DFT results

compound & symmetry & case & theory & remark & result \\
\hline
AlZn$_{7}$ & P-6m2, no. 187 & neutral vacant Al site, 48-atom simulation cell, Zn-rich chemical potentials & r2SCAN+D3(BJ)-ATM & - & formation energy 0.49 eV \\
TiZr$_{2}$Te$_{6}$ & - & neutral vacant Te site (next to 2 Ti and 1 Zr) in a sheet, 27-atom supercell & HSE06 hybrid DFT & - & density of states within about 0.4 eV of the Fermi level 0.320 states/eV per atom \\
Mg$_{4}$Ra$_{4}$Sb$_{3}$PH$_{4}$ & P3m1, no. 156 & - & r2SCAN+rVV10 & doubtful & hole mass (harmonic mean over directions) 0.519 m_e \\
K2PbSn2Se4 & C2/m & - & DFT-LDA & doubtful: it includes the strain energy of another functional's geometry & formation energy -0.68 eV/atom \\
GaInSc$_{4}$N$_{2}$ & P-6m2, no. 187 & N-site Se, 1/8 substitution & MS-B86bl & - & substitution energy 2.00 eV \\
MoTaS$_{3}$Se & Cm, no. 8 & atomically thin sheet, N = 3 layers & HISS & doubtful & work function 6.17 eV \\
V2Pt2S3Se5 & Cm & - & HSE06+D3(BJ) & - & computed widest gap near the Fermi level 0.428 eV; computed gap between filled and empty levels 0.428 eV; largest spin moment on one atom 1.230 μB \\
PtTa$_{2}$ (101) surface & I4/mcm, no. 140 & slab thickness = 12.0 Å & DFT-LDA & doubtful: it includes the strain energy of another functional's geometry & surface energy 3.07 J/m2 \\
Co$_{2}$BaF$_{6}$ (11-20) surface & P-31m, no. 162 & slab thickness = 5.3 Å & r2SCAN+rVV10 & - & electron affinity 3.73 eV \\
Ni$_{2}$Pt$_{2}$CoMn & P2/m, no. 10 & - & BEEF-vdW & - & density of states within about 0.2 eV of the Fermi level 0.940 states/eV per atom; spin polarisation near the Fermi level -26.15 %; largest spin moment on one atom 3.497 μB \\
Al$_{2}$Pd$_{9}$Nb & P4/mmm, no. 123 & neutral vacant Pd site (site 2 of 4), 48-atom supercell & mTASK & - & density of states within about 0.4 eV of the Fermi level 0.350 states/eV per atom \\
Sn$_{4}$AuSb (110) surface & C2/c, no. 15 & slab thickness = 11.4 Å & WC & - & density of states within about 0.2 eV of the Fermi level 0.457 states/eV per atom \\